DFT results

With r2SCAN, we obtain for GaBAsSb (Pmm2) (under 3 GPa pressure) a density of states within about 0.2 eV of the Fermi level of 0.029 states/eV per atom.
With HSE06, we obtain for KSnAs (P3m1) a calculated smallest direct gap of 0.884 eV.
With Tersoff (force field), we obtain for Si3C (R3m) a volume of 14.5 Å³/atom.
With HSE06, we obtain for La2Ti2SiO9 (C2/m) a calculated band gap of 4.37 eV.
Calculations on SrCaN4 (C2) with MACE-MPA-0 (machine-learned potential) yield a volume of 15.3 Å³/atom.
Calculations on V3TaN (Pm-3m) with PBEsol (remark: without LO-TO splitting) yield a highest zone-center phonon of 654 cm-1.
With r2SCAN, we obtain for Ge5Si (P3m1) (uniaxially strained by -0.8% along [0001]) an energy relative to the unstrained cell of 0.794 meV/atom and a uniaxial stress, positive in tension of -1.320 GPa.
With r2SCAN, we obtain for PdGa (Pnma) (remark: doubtful: it relaxed to a cell whose proportions differ from the given one's by over 8%) a calculated band gap of 0.00 eV.